[PET-OMat-S+D3(BJ) (machine-learned potential)] Hf3ZrSe8 in C2/m, +1% biaxial strain parallel to (100): energy relative to the unstrained cell = 2.074 meV/atom, mean in-plane stress, positive in tension = 1.349 GPa
[GGA-PBE] Mn2GaAl2 in P4/m: formation energy = -0.2 eV per atom
[PBE+D3(BJ)] Bi2As2Se3Te3 in Cm: volume = 28 Å³ per atom
[GGA-PBE] ScSbS3 in Immm, at 4 gigapascals: volume = 20 Å³ per atom